We ran SevenNet-l3i5 (machine-learned potential) on InAl3AsPSb2 in Cm and found that its mean atomic volume is 27.5 Å³ per atom.